First-principles data

With rev-vdW-DF2, we obtain for the Ti₂Ta (101̄1) surface (space group P6/mmm, hexagonal) (thickness t = 11.3 Å) a theoretical band gap of 0.0 eV.
Calculations on MnSeO4 (space group Cmcm) with BLYP+U yield a theoretical band gap of 1.6 eV.
With hybrid DFT (HSE06), we obtain for the (110) surface of Ti3V (space group Cmcm) (10.8 Å film) a theoretical band gap of 0.0 eV.
Calculations on the PdIn₂ (111) surface (space group Fm3̄m, cubic) (thickness t = 11.0 Å) with HISS yield a theoretical band gap of 0.0 eV.
Calculations on the CdIn₄Sb₄S (112̄0) surface (space group R3m, rhombohedral) (thickness t = 9.1 Å) with DFT-LDA yield a theoretical band gap of 0.9 eV.
With hybrid DFT (HSE06), we obtain for the (100) surface of Rb2NiSb2 (space group Cmcm) (7.3 Å film) a theoretical band gap of 1.4 eV.
Calculations on the K₂CdSnS₄ (100) surface (space group C2, monoclinic) (thickness t = 14.2 Å) with hybrid DFT (HSE06) yield a theoretical band gap of 2.9 eV. Experiment gives bulk K2CdSnS4 (monoclinic) a band gap of 2.2 eV.
With hybrid DFT (HSE06), we obtain for the Ti₂TaNbC₃ (112̄0) surface (space group R3m, rhombohedral) (thickness t = 7.7 Å) a theoretical band gap of 0.0 eV.
Calculations on the (11-20) surface of Ta2AlC MAX phase (space group P63/mmc) (7.7 Å film) with hybrid DFT (HSE06) yield a theoretical band gap of 0.0 eV. When bulk Ta2AlC (211 MAX phase, P63/mmc) is measured, the band gap is 0 eV (a metal, no gap).
Calculations on Rb3BAs2 (space group C2/c) with hybrid DFT (HSE06) yield a theoretical band gap of 2.0 eV.
Calculations on the Mn₆Co₅Ge (010) surface (space group Cmmm, orthorhombic) (thickness t = 6.0 Å) with PBEsol+DMFT yield a theoretical band gap of 0.0 eV.
With DFT (r2SCAN), we obtain for the ordered Mg₀.₅Cd₀.₅S (100) surface (space group Pna2₁, orthorhombic) (thickness t = 7.1 Å) a theoretical band gap of 2.9 eV.
With hybrid DFT (HSE06), we obtain for TaVGe (space group Pnma, orthorhombic) a theoretical band gap of 0.0 eV.
With r2SCAN+rVV10, we obtain for BiTe₂ (space group C2/m, monoclinic) a theoretical band gap of 0.5 eV.
With sX-LDA, we obtain for Ag₃SbS₂Se₂ (space group P1, triclinic) a theoretical band gap of 0.7 eV.
With hybrid DFT (HSE06), we obtain for the ordered Mg₀.₅Zn₀.₅Sc (110) surface (space group P4mm, tetragonal) (thickness t = 8.9 Å) a theoretical band gap of 0.0 eV.
With MN15-L, we obtain for Ag2SbAsSe2 (space group Pmn21) a theoretical band gap of 0.2 eV.
Calculations on the Ti₃TaW₄ (100) surface (space group Cmm2, orthorhombic) (thickness t = 7.9 Å) with hybrid DFT (HSE06) yield a theoretical band gap of 0.0 eV.
Calculations on the SrAuAs (112̄0) surface (space group P6̄m2, hexagonal) (thickness t = 6.7 Å) with optPBE-vdW yield a theoretical band gap of 0.0 eV.
With SOGGA, we obtain for L12 NbRu₃ (space group Pm3̄m, cubic) a theoretical band gap of 0.0 eV. When NbRu3 (phase not stated) is measured, the band gap is 0 eV (a metal, no gap).
With hybrid DFT (HSE06), we obtain for ordered Sn₀.₅Ge₀.₂₅Si₀.₂₅O₂ (space group Imm2, orthorhombic) a theoretical band gap of 3.8 eV.
Calculations on a slab model of the (100) surface of La₂Ru₂Ga₂C (thickness ≈ 13 Å, indices referred to the ordered cell) with hybrid DFT (HSE06) yield a theoretical band gap of 0.0 eV.
With HISS, we obtain for the TiMoAlC (112̄0) surface (space group P6₃mc, hexagonal) (thickness t = 6.0 Å) a theoretical band gap of 0.0 eV.
With DFT (r2SCAN), we obtain for the (100) surface of HgC4N2H4Br2 (space group C2/m) (11.9 Å film) (remark: doubtful) a theoretical band gap of 2.2 eV.